{"formula": "Co2PtNi", "sg": "I4/mmm, no. 139", "case": "biaxially strained by -1% in the (100) plane", "xc": "PBEsol", "density of states within about 0.2 eV of the Fermi level [states/eV per atom]": 1.094, "mean Fermi velocity [10⁵ m/s]": 3.052, "spin polarisation near the Fermi level [%]": -68.73, "largest spin moment on one atom [μB]": 1.758, "energy relative to the unstrained cell [meV/atom]": 2.315, "mean in-plane stress, positive in tension [GPa]": -3.233}
{"formula": "Na2CdBr4", "sg": "Cmmm", "xc": "PBEsol+D3(BJ)", "shear modulus (Hill average) [GPa]": 11.12, "Young's modulus (Hill average) [GPa]": 27.80, "Poisson's ratio (Hill average)": 0.250, "longitudinal speed of sound in a polycrystal [km/s]": 2.808, "transverse speed of sound in a polycrystal [km/s]": 1.622}
{"formula": "TlIrTe2", "sg": "P-3m1, no. 164", "xc": "HISS", "volume [Å³/atom]": 27}
{"formula": "TaWSi2C4", "sg": "P3m1, no. 156", "xc": "PET-OMAD-S (machine-learned potential)", "remark": "without LO-TO splitting", "top optical phonon [cm-1]": 768}
{"formula": "Ag2ZnSiSe4", "sg": "Pmn2_1, no. 31", "xc": "PBEsol", "shear modulus (Hill average) [GPa]": 18.19, "Young's modulus (Hill average) [GPa]": 49.45, "highest zone-centre vibration of the computed cell [cm⁻¹]": 419.1, "Poisson's ratio (Hill average)": 0.359, "longitudinal speed of sound in a polycrystal [km/s]": 3.869, "transverse speed of sound in a polycrystal [km/s]": 1.813}
{"formula": "InSnI3", "sg": "C2/m, no. 12", "xc": "PET-MAD-S 1.6 (machine-learned potential)", "shear modulus (Hill average) [GPa]": 5.79, "Young's modulus (Hill average) [GPa]": 14.54, "Poisson's ratio (Hill average)": 0.256, "longitudinal speed of sound in a polycrystal [km/s]": 1.905, "transverse speed of sound in a polycrystal [km/s]": 1.092, "elastic Debye temperature [K]": 103.9}
{"formula": "h-scandium nitride", "sg": "P6_3/mmc, no. 194", "expt.": "ScN (Fm-3m): band gap 0.9 eV", "xc": "HSE06", "calculated band gap [eV]": 1.5}
{"formula": "ordered Cs0.25Rb0.25K0.5Br", "sg": "P2/m, no. 10", "xc": "HSE06", "calculated band gap [eV]": 5.4}
{"formula": "chromium ditelluride", "sg": "Cmcm, no. 63", "xc": "LDA", "volume [Å³/atom]": 24}
{"formula": "phosphorus trifluoride", "sg": "Ama2, no. 40", "case": "P = 0.5 GPa", "xc": "r2SCAN+D3(BJ)", "lowest optical phonon at the zone centre (negative if imaginary) [cm⁻¹]": 45.98}
{"formula": "ordered HfS1.5Se0.5", "sg": "Pm, no. 6", "xc": "DSH", "calculated band gap [eV]": 1.8}
{"formula": "ZrTaNb2N4", "sg": "P4mm", "xc": "PBEsol", "lowest optical phonon at the zone centre (negative if imaginary) [cm⁻¹]": 69.82}